Computed values

Crystal; System; Theory; Remark; Result
bare TiN(100) surface; reaction phenol → OPh* + H* (by O-H scission, with the H going to the surface's N), at a gas pressure of 10 Pa, in a 1.16 nm² simulation cell; transition-state theory on rev-vdW-DF2//r2SCAN+rVV10; "this method missed its lab check on sticking probabilities; the product can fall back, so it assumes a further step that takes 1 s"; "log10 of the net turnover frequency in s⁻¹ at 150 °C, neglecting competing reactions -0.5; log10 of the net turnover frequency in s⁻¹ at 250 °C, neglecting competing reactions -3.1; log10 of the net turnover frequency in s⁻¹ at 350 °C, neglecting competing reactions -4.7; log10 of the net turnover frequency in s⁻¹ at 450 °C, neglecting competing reactions -5.9"
Mo(110) (clean surface); "reaction MoCl5 → MoCl4* + Cl* at a full inhibitor layer of 1-hexene (bound by BuCHCH2 → C6H11* + ½ H2; 0.7 per nm²), at a gas pressure of 10 Pa, in a 1.54 nm² simulation cell"; transition-state theory on r2SCAN+rVV10; "not checked against measurements; an upper limit; other bonds change too; with estimated vibrations"; "log10 of the net turnover frequency in s⁻¹ at 250 °C, neglecting competing reactions 4.1; log10 of the net turnover frequency in s⁻¹ at 400 °C, neglecting competing reactions 4.1; log10 of the net turnover frequency in s⁻¹ at 550 °C, neglecting competing reactions 4.0"
Cu(111) (clean surface); "reaction HfCp(NMe2)3 → Hf(C5H5)(NMe2)2* + NMe2* (HfCp(NMe2)3 = (cyclopentadienyl)tris(dimethylamido)hafnium) at a full inhibitor layer of hexanethiol (bound by HexSH → C6H13S* + ½ H2; 6.1 per nm²), less one molecule per cell,, at a gas pressure of 10 Pa, in a 1.48 nm² simulation cell"; transition-state theory on optB88-vdW//r2SCAN+rVV10; "not checked against measurements; a lower path may exist; a surface atom is drawn up, over an unknown barrier; from a constrained structure, not a true saddle; the final products' energy is unknown; the inhibitors move aside, over an unknown barrier; with estimated vibrations"; "log10 of the net turnover frequency in s⁻¹ at 150 °C, neglecting competing reactions -89.3; log10 of the net turnover frequency in s⁻¹ at 250 °C, neglecting competing reactions -73.3; log10 of the net turnover frequency in s⁻¹ at 350 °C, neglecting competing reactions -62.4"
NH2/NH-terminated amorphous Si3N4 (4.3 NH2/nm², 4.3 NH/nm²); "reaction [C4H7O2]* + Hf(NMe2)4 → NMe2* + [C4H7O2]Hf(NMe2)3 (Hf(NMe2)4 = tetrakis(dimethylamido)hafnium) at a full inhibitor layer of butanoic acid (bound by nPrCOOH + NH2* → C4H7O2* + NH3; 4.3 per nm²), less one molecule per cell,, at a gas pressure of 10 Pa, in a 1.16 nm² simulation cell"; transition-state theory on ωB97M-V//r2SCAN+rVV10; "not checked against measurements; a higher saddle may lie on the way; its edge-sharing tetrahedra may be unusually reactive; one patch of a glass that a learned potential made; the slab has a lower form; with estimated vibrations"; "log10 of the net turnover frequency in s⁻¹ at 150 °C, neglecting competing reactions -30.8; log10 of the net turnover frequency in s⁻¹ at 250 °C, neglecting competing reactions -26.2; log10 of the net turnover frequency in s⁻¹ at 350 °C, neglecting competing reactions -23.1"
W(110) (clean surface); "reaction [S]* + Hf(OiPr)4 → OiPr* + [S]Hf(OiPr)3 (Hf(OiPr)4 = tetraisopropoxohafnium) at a full inhibitor layer of butanethiol (bound by BuSH → C4H9* + S* + ½ H2; 2.7 per nm²), less one molecule per cell,, at a gas pressure of 10 Pa, in a 1.48 nm² simulation cell"; transition-state theory on optB88-vdW//r2SCAN+rVV10; "not checked against measurements; no saddle was found; the products lie above the transition state; with estimated vibrations"; "log10 of the net turnover frequency in s⁻¹ at 150 °C, neglecting competing reactions -47.3; log10 of the net turnover frequency in s⁻¹ at 250 °C, neglecting competing reactions -34.3; log10 of the net turnover frequency in s⁻¹ at 350 °C, neglecting competing reactions -25.9"
amorphous WO3 with 4.1 OH/nm² (model of the native oxide on W); "reaction MoCl5 → MoCl4* + Cl* at a full inhibitor layer of butanethiol (bound by BuSH + OH* → C4H9S* + H2O; 4.1 per nm²), less one molecule per cell,, at a gas pressure of 10 Pa, in a 1.46 nm² simulation cell"; transition-state theory on r2SCAN+rVV10; "not checked against measurements; a product has no bond to the surface, and might desorb; from a constrained structure, not a true saddle; one patch of a glass that a learned potential made; the product can fall back, so it assumes a further step that takes 1 s; with estimated vibrations"; "log10 of the net turnover frequency in s⁻¹ at 250 °C, neglecting competing reactions -3.1; log10 of the net turnover frequency in s⁻¹ at 400 °C, neglecting competing reactions -5.0; log10 of the net turnover frequency in s⁻¹ at 550 °C, neglecting competing reactions -6.5"
amorphous TiO2 with 4.1 OH per nm²; reaction HfCp2Me2 → Hf(C5H5)2Me* + Me* (HfCp2Me2 = bis(cyclopentadienyl)dimethylhafnium), 1.46 nm² cell, gas at 10 Pa; transition-state theory on HSE06-D3(BJ)//r2SCAN+rVV10; "r2SCAN+rVV10 missed its lab check on sticking probabilities; a lower path may exist; one patch of a glass that a learned potential made; the product can fall back, so it assumes a further step that takes 1 s; with estimated vibrations"; "log10 of the net turnover frequency in s⁻¹ at 150 °C, neglecting competing reactions 2.3; log10 of the net turnover frequency in s⁻¹ at 250 °C, neglecting competing reactions 0.0; log10 of the net turnover frequency in s⁻¹ at 350 °C, neglecting competing reactions -2.6; log10 of the net turnover frequency in s⁻¹ at 450 °C, neglecting competing reactions -4.4"
Ru(0001) (clean surface); "reaction [C5H6O2]H* + RuCp2 → [C5H6O2]Ru(C5H5)* + CpH (RuCp2 = bis(cyclopentadienyl)ruthenium) at a full inhibitor layer of acetylacetone (enol) (bound by Hacac → C5H7O2* + ½ H2; 2.5 per nm²), less one molecule per cell,, at a gas pressure of 10 Pa, in a 1.57 nm² simulation cell"; transition-state theory on r2SCAN+rVV10; "not checked against measurements; from a constrained structure, not a true saddle; with estimated vibrations"; "log10 of the net turnover frequency in s⁻¹ at 150 °C, neglecting competing reactions -1.7; log10 of the net turnover frequency in s⁻¹ at 250 °C, neglecting competing reactions -1.4; log10 of the net turnover frequency in s⁻¹ at 350 °C, neglecting competing reactions -1.2"